| Compound | Space group | Case | Method | Result |
|---|---|---|---|---|
| reidite-type HfSiO₄ | - | - | SevenNet-0+D3(BJ) (machine-learned potential) | frequency of the lowest Γ-point optical mode (negative values denote imaginary frequencies) 137.2 cm^-1 |
| ordered Sn₀.₂₅Si₀.₇₅C | P4̄3m, cubic | - | DFT (PBEsol) | frequency of the lowest Γ-point optical mode (negative values denote imaginary frequencies) 217.4 cm^-1; mean electronic dielectric constant ε_∞ 8.017; directionally averaged long-wavelength refractive index 2.831; optical anisotropy Δn (n_e − n_o) 0.000 |
| ordered Mg₀.₅Hg₀.₅S | R3m, rhombohedral | +3% biaxial strain in the (0001) plane | PET-MAD-S 1.6 (machine-learned potential) | frequency of the lowest Γ-point optical mode (negative values denote imaginary frequencies) 49.12 cm^-1 |
| F2 N2 Sr2 Ti1 | I4/mmm, tetragonal | - | SevenNet-0 (machine-learned potential) | frequency of the lowest Γ-point optical mode (negative values denote imaginary frequencies) -319.1 cm^-1 |
| Al1 Bi1 S3 | R3c, rhombohedral | - | DFT (PBEsol) | frequency of the lowest Γ-point optical mode (negative values denote imaginary frequencies) 62.90 cm^-1; mean electronic dielectric constant ε_∞ 10.74 |
| hcp Cu | - | +3% biaxial strain in the (11-20) plane, other dimensions held | MACE-MPA-0 (machine-learned potential) | frequency of the lowest Γ-point optical mode (negative values denote imaginary frequencies) 87.38 cm^-1 |
| Sr2PdO3 | Immm | +1.5% biaxial strain in the (100) plane, other dimensions held | DFT (PBE) | frequency of the lowest Γ-point optical mode (negative values denote imaginary frequencies) -126.0 cm^-1 |
| BiSbS3 | - | sheet | DFT (PBEsol) | frequency of the lowest Γ-point optical mode (negative values denote imaginary frequencies) 49.54 cm^-1 |